Compound  Space group  Theory  Remark  Result
4H-CdBr2 (0001) [4H polytype] grown on cubic HfO2 (111)  -  r2SCAN+rVV10 with HSE06 band edges  -  hole barrier from the film into the substrate -0.126 eV; electron barrier from the substrate into the film -1.67 eV
monoclinic Sb2AsS2 (20-1) grown on cubic Ge (110)  -  r2SCAN+rVV10 with HSE06 band edges  -  hole barrier from the film into the substrate -0.155 eV; electron barrier from the substrate into the film -0.220 eV
hexagonal Zr (10-11)/cubic MgAl2O4 (110), lattice match 2  -  r2SCAN+rVV10 with HSE06 band edges  this method failed a lab check: a barrier's change between two metals on one substrate  electron barrier height 2.31 eV; hole barrier height 4.96 eV
tetragonal Cu3GeTe4  #121  r2SCAN+rVV10  -  rigidity modulus 22 GPa; Young's modulus E 58 GPa
Im-3m Li(110) on P63/mmc AuSn(10-10), fit 4  -  r2SCAN+rVV10  -  work of interfacial separation 1.98 J m⁻²; shortest distance across the interface 2.47 Å; ΔΦ (film relative to the substrate) -1.01 eV
cubic SrF2 (111) grown on rhombohedral Bi2Se3 (0001)  -  r2SCAN+rVV10 with HSE06 band edges  -  hole barrier from the film into the substrate -3.21 eV; electron barrier from the substrate into the film 5.64 eV
Mo (110)–ML MoSi2N4 interface  -  r2SCAN+rVV10 with HSE06 band edges  this method failed a lab check: a barrier's change between two contacts, against spectra  electron barrier height -0.0181 eV; hole barrier height 2.40 eV
trigonal Co2AlSi2 (11-20) on B1 MgO (100), lattice match 2  -  r2SCAN+rVV10  this method failed a lab check: work of separation  work of interfacial separation 0.686 J m⁻²
cubic TiN (100)/trigonal Rb2PtC2 (10-10)  -  r2SCAN+rVV10 with HSE06 band edges  this method failed a lab check: a barrier's change between two metals on one substrate  electron barrier height 1.24 eV; hole barrier height 0.244 eV
Td-WTe2–ML WSSe (Se side down) interface  -  r2SCAN+rVV10  -  ideal work of separation (unrelaxed) 0.272 J m⁻²; height of the monolayer above the substrate surface 3.54 Å; contact work function 4.49 eV; sheet-induced vacuum level shift 0.749 eV
rhombohedral PdCoO2 (01-12) on tetragonal GeO2 (110)  -  r2SCAN+rVV10  this method failed a lab check: work of separation  work of interfacial separation 1.59 J m⁻²
trigonal Ti3O (10-11) on cubic CsBr (110), lattice match 2  -  r2SCAN+rVV10  -  shortest distance across the interface 2.76 Å; potential step due to the interface dipole 2.02 eV